Calculated properties

- Li6YLuBi4 [C2/m]: r2SCAN meta-GGA mean distance d_avg of the 10 nearest atoms from the Bi site 3.063 Å
- MnBeGeSiAs4 [I-4]: DFT-LDA net magnetization 0.61 μB per atom
- Li3MoO3F3 [R3, #146]: BEEF-vdW mean atomic volume 10.8 Å3/atom
- CuF3 [C2/m, #12], (001) plane strained biaxially by -2.4%, remaining dimensions unchanged: PET-OMat-S+D3(BJ) (machine-learned potential) E(ε) − E(0) 6.341 meV per atom, mean in-plane normal stress in the tension-positive convention -3.488 GPa